{"compound": "InGaTe2", "space_group": "P-3m1", "method": "r2SCAN", "density [g/cm³]": 5.27, "energy above competing phases [meV/atom]": 25, "cohesive energy [eV/atom]": 2.88}
{"compound": "NaLaSe2", "space_group": "R-3m", "method": "r2SCAN", "density [g/cm³]": 4.66, "energy above competing phases [meV/atom]": -61}
{"compound": "Cs₃PtH", "space_group": "Pm3̄m, cubic", "method": "r²SCAN+rVV10", "density [g/cm³]": 5.82, "energy above competing phases [meV/atom]": 142, "cohesive energy [eV/atom]": 2.25}
{"compound": "TiRuRhGe", "space_group": "F4̄3m, cubic", "method": "r2SCAN", "density [g/cm³]": 9.58, "energy above competing phases [meV/atom]": 107, "cohesive energy [eV/atom]": 5.75, "states at Fermi level [per eV per atom]": 0.55}